tetragonal Mg2LaInSi [No. 107], (100) facet, 6.6 Å slab / mBEEF (remark: doubtful) / density of states within about 0.2 eV of the Fermi level 0.709 states/eV per atom
monoclinic CrPd3Au [No. 15] / PBEsol (remark: not the ground state) / density of states within about 0.2 eV of the Fermi level 1.216 states/eV per atom / spin polarisation near the Fermi level 58.05 % / largest spin moment on one atom 3.093 μB
rhombohedral Bi2AsTe [No. 166], (10-10) facet, 7.8 Å slab / LDA (remark: doubtful) / density of states within about 0.2 eV of the Fermi level 0.514 states/eV per atom
tetragonal In2GaTe2Se [No. 107], (100) facet, 8.4 Å slab / PBEsol / density of states within about 0.2 eV of the Fermi level 0.382 states/eV per atom
monoclinic Zr2NiSi2 [No. 12], (010) facet, 3.9 Å slab / LDA / density of states within about 0.2 eV of the Fermi level 0.765 states/eV per atom
NbSn2S6 [P-31m], sheet, 3 layers / mBEEF / density of states within about 0.2 eV of the Fermi level 0.213 states/eV per atom
orthorhombic Ti3Ir [No. 71] / LDA / density of states within about 0.2 eV of the Fermi level 1.088 states/eV per atom / mean Fermi velocity 2.711 10⁵ m/s
PtTa2S4Se2 [C2/m] / r²SCAN+SOC / density of states within about 0.2 eV of the Fermi level 0.154 states/eV per atom